## OH-terminated amorphous Al2O3 (7.2 OH nm⁻²), reaction O-[C6H15Si]* + MoCl5 → O-MoCl4* + [C6H15Si]Cl at a full inhibitor layer of butyl(dimethylamino)dimethylsilane (bound by SiMe2(nBu)(NMe2) + H* → SiC6H15* + C2H7N; 2.7 per nm²), 1.11 nm² supercell
optB88-vdW//r2SCAN+rVV10 results
remark: not checked against measurements; an unconfirmed saddle; one patch of a glass that a learned potential made; the slab has a lower form
TS energy relative to separated reactants: 1.01 eV
activation barrier from the adsorbed state: 1.84 eV

## BaIrP (P213), r2SCAN-relaxed structure
r2SCAN with spin–orbit coupling + Boltzmann transport with a constant mean free path results
remark: not checked against measurements
orbital magnetoresistance with the field perpendicular to the current (three-axis average, field × mean free path = 100 T nm): 1.4 %
orbital magnetoresistance with the field perpendicular to the current (three-axis average, field × mean free path = 1000 T nm): 49 %
orbital magnetoresistance with field parallel to current (average of three axes, B times mean free path = 100 T nm): 0.50 %
orbital magnetoresistance with field parallel to current (average of three axes, B times mean free path = 1000 T nm): 9.3 %

## isolated slab with 8 metal-atom layers built from bulk ferroelectric Pca21 Hf0.5Zr0.5O2 in the (001) orientation, spontaneous polarization along c, Hf and Zr on alternating atomic planes, 1 F⁻ per 26 Å² added at the positive surface with an equal number of O exchanged for F at the negative one
r2SCAN+rVV10 results
remark: not checked against measurements
average M–F_2c bond length on the negative polar face: 2.14 Å
mean atoms-in-molecules (AIM) charge per F atom bonded to 2 cations at the negative (P−) polar face: -0.77 e
average M–O_2c bond length on the negative polar face: 1.98 Å
mean atoms-in-molecules (AIM) charge per O atom bonded to 2 cations at the negative (P−) polar face: -1.20 e
average M–O_3c bond length on the negative polar face: 2.17 Å
mean atoms-in-molecules (AIM) charge per O atom bonded to 3 cations at the negative (P−) polar face: -1.35 e

## stack of α-In2Se3 (fourfold side down), α-In2Se3 (fourfold side up) and α-In2Se3 (fourfold side down) (bottom to top) in AbBcA CaBbC AbBcA stacking, stacking listed bottom to top, anions in uppercase
LDA results
remark: not checked against measurements; the LDA lacks long-range dispersion
interlayer binding energy per interface: 10.55 meV/Å^2

## clean Rh(111) single-crystal surface, ordered monolayer of the thiol C18H38S (R-SH → RS* + ½ H2, R = octadecyl), molecular coverage 4.02 nm⁻², 1 per periodic cell
optB88-vdW on rev-vdW-DF2 geometries results
remark: not checked against measurements; noisy by about 0.05 eV
work function of the bare surface: 5.46 eV

## anatase TiO2 with 1 N for O and 1 F for O in 16 formula units, lowest arrangement found, stress-free, space group Pmm2, the ideal anatase cell's axes a ≤ b
PBEsol results
remark: not checked against measurements; includes local shifts around the defects
mean polar displacement Δ_Ti along a: 0.000 Å
average Ti polar off-centering along b: 0.000 Å
mean Ti polar displacement ⟨uc⟩: 0.010 Å
P_ion (formal charges): 1.9 μC/cm²

## SiH2Cl2 adsorbed on bare rutile SnO2(110), coverage 0.78 per nm², intact
HSE06-D3//r2SCAN+rVV10 results
remark: not checked against measurements; depends on the slab's thickness; at best metastable, as a reacted form is lower in r2SCAN+rVV10
E_ads (negative for stable adsorption): -1.22 eV

## Al(CH3CH(CH2)CH3)(Me-amd)* → Al(CH3CH(CH2)CH3)* + Me-amd* on the Al/Ir-terminated IrAl(110) surface, Me-amd: N,N'-dimethylacetamidinate
rev-vdW-DF2 results
aluminum-nitrogen distance in the activated complex (bond being broken): 2.68 Å
magnitude of the imaginary vibrational wavenumber at the saddle point, slab kept rigid: 148 cm⁻¹
net Bader charge of the adsorbate at the transition state: 0.49 e
change in forward activation energy on including zero-point energy: 0.04 eV

## isolated neutral Pd–Tl atom pair, ΔE = E_pair − ΣE_atom, lowest electronic state identified
scalar-relativistic CCSD(T) results
remark: not checked against measurements; lacks spin-orbit coupling, which matters here
pair potential V(r) at r = 1.8 Å: 7.502 eV
pair potential V(r) at r = 2 Å: 1.380 eV
pair potential V(r) at r = 2.2 Å: -1.005 eV
pair potential V(r) at r = 2.4 Å: -1.776 eV

## isolated slab with 5 metal-atom layers built from bulk ferroelectric Pca21 HfO2 in the (111) orientation, polar axis: c, surface substitution: O by NH, 2 per face, cell area: 45 Å²
r2SCAN+rVV10 results
remark: not checked against measurements
effective coordination number (ECoN) of cation layer 1 from the positive polar face: 5.7
effective coordination number (ECoN) of cation layer 2 from the positive polar face: 6.7
effective coordination number (ECoN) of cation layer 3 from the positive polar face: 6.7
effective coordination number (ECoN) of cation layer 4 from the positive polar face: 6.7
effective coordination number (ECoN) of cation layer 5 from the positive polar face: 5.8

## Ga2O3 (C2/m), β-Ga2O3 type, a > c > b, monoclinic angle 104°, pure shear stress on the (100) plane in the [00-1] direction
PBEsol results
remark: not checked against measurements
critical engineering shear strain at the stress peak: 21.9 %

## the asymmetric 44.4° grain boundary (1 -11 5)/(-1 -1 1) (Σ21) in fluorite NiSi2
r2SCAN results
V_exc per unit area: 0.47 Å
minimum Si-Si distance: 2.33 Å
nearest-neighbor Si-Ni distance (shortest): 2.22 Å
minimum Ni-Ni distance: 2.44 Å

## homogeneous gas reaction WF6 + SiH3 → WF5 + SiH3F (abstraction route)
ωB97M-V//ωB97X-D3(BJ) results
remark: this method missed its lab check on transition metals' reaction enthalpies; strong spin-orbit coupling is left out
enthalpy of reaction at 298 K: -141.2 kJ/mol
Gibbs free energy of reaction at 100 °C and 1 bar: -157.1 kJ/mol
Gibbs free energy of reaction at 200 °C and 1 bar: -160.7 kJ/mol
Gibbs free energy of reaction at 300 °C and 1 bar: -164.1 kJ/mol
Gibbs free energy of reaction at 400 °C and 1 bar: -167.4 kJ/mol

## SrTiO3 (Pm-3m), cubic perovskite structure, in tension along [111], other stresses relaxed
r2SCAN results
remark: in r2SCAN the structure is unstable, or nearly so, even before it's strained; run without spin, though a magnetic state lies lower at the highest stress
ΔV/V0 at 30% tensile strain: 18.7 %
ΔV/V0 at 32.5% tensile strain: 20.6 %
ΔV/V0 at 35% tensile strain: 22.5 %
ΔV/V0 at 37.5% tensile strain: 24.4 %
ΔV/V0 at 40% tensile strain: 26.3 %
ΔV/V0 at 42.5% tensile strain: 28.2 %

## gaseous Ir(OMe), name: methoxoiridium
binary-encounter-Bethe (BEB) theory on Hartree-Fock orbitals with an ωB97M-V threshold results
remark: not checked against measurements; its ionization threshold is unsure; Hartree-Fock's electronic state may differ from DFT's
total electron-impact ionization cross section at the peak: 10.9 Å²
electron ionization (EI) cross-section peak energy: 76 eV

## 5-layer stack of WSe2 in AbA CaC AbA BcB CbC stacking, stacking listed bottom to top, anions in uppercase
r2SCAN+rVV10 results
remark: not checked against measurements
interlayer binding energy per interface: 22.04 meV/Å^2
Δφ (electrostatic potential in vacuum, above minus below): -49.4 mV
out-of-plane 2D polarization (positive upward): -0.437 pC/m

## α-cristobalite SiO2(101) with 4.9 single silanols per nm², etch step (*O)3SiF + HF(g) → (*O)2SiF2 + *OH (HF breaking the Si-O back bond, with a neighbouring group of the surface as the proton's relay), 1.63 nm² cell
r2SCAN+rVV10 results
remark: not checked against measurements
reactant adsorption energy before reaction (negative means binding): -0.67 eV
reaction energy from the separated reactants to the product: 0.21 eV
ΔE (separated reactants → product, best site): -0.47 eV

## B2 ScAg (Pm-3m), monocrystalline, zero surface specularity, mean over crystallographic orientations
r2SCAN with spin–orbit coupling + a Boltzmann size-effect model results
remark: not checked against measurements; its bulk resistivity comes from a calculation that missed its lab check
film resistivity ρ at t = 5 nm, T = 295 K: 30.4 μΩ cm
film resistivity ρ at t = 10 nm, T = 295 K: 25.0 μΩ cm
film resistivity ρ at t = 20 nm, T = 295 K: 22.4 μΩ cm
film resistivity ρ at t = 50 nm, T = 295 K: 21.0 μΩ cm

## electron-induced heterolysis SiCl(OSiH3) → SiCl⁺ + SiH3O⁻ in the gas phase
r2SCAN-D4//ωB97X-D3(BJ) results
remark: not checked against measurements
thermochemical threshold at 0 K: 9.63 eV

## antipolar orthorhombic Pbca Hf0.5Zr0.5O2 with cation fractions of 12.5% indium and 12.5% niobium, stress-free, Hf12Zr12In4Nb4O64 SQS supercell, one configuration
r2SCAN+rVV10 results
ECN of Nb: 6.6
mean bond distance of Nb to its bonded neighbours: 2.047 Å
ECN of O: 3.4
mean bond distance of O to its bonded neighbours: 2.128 Å

## isolated neutral Be–F atom pair, head-on impact, CM-frame energies, lowest electronic state obtained
scalar-relativistic LDA results
remark: not checked against measurements
minimum internuclear distance at a collision energy of 1 eV: 0.942 Å
minimum internuclear distance at a collision energy of 3 eV: 0.912 Å
minimum internuclear distance at a collision energy of 10 eV: 0.837 Å
minimum internuclear distance at a collision energy of 30 eV: 0.717 Å
minimum internuclear distance at a collision energy of 100 eV: 0.531 Å
minimum internuclear distance at a collision energy of 300 eV: 0.333 Å

## diamond cubic Si, niobium in an interstitial position (Nb_{i}), charge +1, spin 1, about C3v symmetry, nucleus: Si with 4 Si at 2.33 to 2.44 Å and 1 Nb at 2.49 Å, 2.49 Å from the atom with the most spin, mean of 3 alike
HSE06 results
remark: sensitive to the k-mesh
net spin within the atom's Voronoi cell: 0.046 electrons
s contribution to the site's PAW-sphere spin magnetisation: -0.004 electrons
spin-up minus spin-down p occupation in the atom's PAW sphere: -0.008 electrons
atomic d spin population ρd (PAW sphere): 0.015 electrons

## SiHI* dissociation to SiH* + I* at the (111) surface of copper
optB88-vdW//rev-vdW-DF2 results
remark: not checked against measurements
energy of reaction with all species adsorbed separately: -0.39 eV

## CH3C(CH2)(CH3)N* dissociation to CH3C(CH2)CH3* + N* at the (111) surface of molybdenum
RPBE//rev-vdW-DF2 results
forward activation barrier from the adsorbed reactant: 0.36 eV

## hydrolytic Si–O cleavage facilitated by aqueous F⁻ in a Si(OH)3-OSiH3 cluster representing SiO2, 3 added explicit waters, c(etchant) = 1 mol/L, along the associative path
ωB97M-V/C-PCM//B3LYP-D4 results
remark: this method missed its lab check
ΔGRC relative to isolated reactants (T = 25 °C): 0.6 kJ/mol
first transition-state free energy with respect to infinitely separated reactants (silicon–oxygen bond formation and hydrogen transfer, 25 °C): 65.9 kJ/mol
ΔG(INT) vs. separated reactants (adduct, 25 °C): 47.5 kJ/mol
free energy of the second transition state (Si–O bond breaking and hydrogen transfer) with respect to the isolated reactants at 25 °C: 64.5 kJ/mol
ΔG of the product complex vs. separated reactants (25 °C): 13.3 kJ/mol

## monoclinic (P21/c) Hf0.5Zr0.5O2 with Y on 6.25% of the cation sites and compensating vacancies on 1.56% of the O sites, clamped to the polar phase's (111) plane at +2% biaxial strain, in its own lowest orientation, one quasi-random Hf15Zr15Y2O63 cell
r2SCAN+rVV10 results
remark: not checked against measurements
mean strain-clamped static permittivity, electronic plus ionic: 19.3
zero-frequency out-of-plane permittivity, strain-clamped, with long axis roughly 55° and twofold axis roughly 55° from the film normal and the normal in the obtuse monoclinic angle: 19.8
mean optical dielectric constant: 4.78
lowest principal static κ at fixed strain: 16.6
ε2^S (static, ε1^S ≤ ε2^S ≤ ε3^S, principal values): 20.3
largest eigenvalue of the static dielectric tensor at fixed strain: 20.8

## amorphous HfSiO4 network, reaction Si-O + H2O → Si-OH + H-O of one molecule with one Si-O bond, one site picked for a low-lying product, d(Si–O) = 1.68 Å, ∠Si–O–Si = 130°, attacked Si bound to 4 O, leaving O to 2 Si
r2SCAN+rVV10 results
remark: barely checked against measurements; a learned potential made the glass; other bonds change too; probably about 0.2 eV too low, to judge by coupled cluster on molecules; the search is unsure in glasses with a metal
transition-state energy relative to the gas-phase molecule and pristine glass: 1.88 eV

## Mo(CO)2/MoSi2(110) (tetragonal phase, Mo/Si-terminated)
rev-vdW-DF2 results
shortest Mo–Si bond length between adsorbate and surface: 2.35 Å
shortest adsorbate-surface Mo-Mo bond length: 2.94 Å
shortest C–Mo bond length between adsorbate and surface: 1.99 Å
intra-adsorbate Mo–C bond length: 2.17 Å
d_max(Mo-O) within the adsorbate: 2.32 Å
intra-adsorbate C–O bond length: 1.22 Å

## gaseous SiMe(NH2)2, name: diamido(methyl)silicon
r2SCAN-D4//ωB97X-D3(BJ) results
remark: not checked against measurements
vertical ionization potential: 6.81 eV
ionization energy (adiabatic): 5.51 eV
EA (vertical): -0.01 eV
adiabatic electron affinity (EA_a): 0.56 eV
negative-ion vertical detachment energy: 1.44 eV

## W(110) (bare) against a-Si3N4 terminated by NH2 at 4.3 per nm² and NH at 4.3 per nm², initial uptake of tetrakis(dimethylamido)hafnium after the inhibitor acetic acid (100 Pa; a full layer wherever it stays), precursor partial pressure 10 Pa
transition-state theory on optB88-vdW//r2SCAN+rVV10 (no better than guessing on published processes) results
remark: r2SCAN+rVV10 missed its lab check on sticking probabilities; first steps on ideal surfaces, not a film's selectivity; one patch of a glass that a learned potential made; the slab has a lower form; this approach missed its lab check on selectivity; uptake on Si3N4 may be too low; uptake on W(110) is rough
log10 of the uptake rate ratio of W(110) to Si3N4 at 150 °C: -19.3
log10 of the uptake rate ratio of W(110) to Si3N4 at 250 °C: -15.8
log10 of the uptake rate ratio of W(110) to Si3N4 at 350 °C: -13.3

## clean C54 TiSi2(001) surface, Al atom (bonded to 3 C, and to Si and Ti of the surface) of intact adsorbed AlEt3, adsorbed at a surface density of 0.64 × 10¹⁴ per cm²
r2SCAN ΔSCF on r2SCAN+rVV10 geometries results
remark: its lab check passed, but had no case like this; the thin slab distorts; the surface is metastable, as it has a lower form; its calibration, in a metal, may not carry over
BE(Al 2p3/2) relative to the Fermi edge with single-line experimental calibration: 72.39 eV

## a-InZnO (In:Zn = 1:3), O atom (bonded to 1 In and 3 Zn; 3.61 Å from the defect) at an O vacancy holding two H (charge +2; as one H on metal and a hydroxyl; the missing O was bonded to 1 In and 3 Zn; nearest metals Zn at 1.9 Å, Zn at 1.9 Å, In at 2.4 Å, Zn at 2.5 Å and Zn at 3.0 Å)
r2SCAN results
remark: not checked against measurements; a learned potential made the glass; without the cell's charged background, about 0.2 eV higher per unit of positive charge; with the core hole its sign may differ
O 1s binding energy shift without final-state effects, relative to the O average in the defect-free film: 0.26 eV
O 1s binding energy shift without final-state effects, relative to the same atom in the absence of the defect: 0.08 eV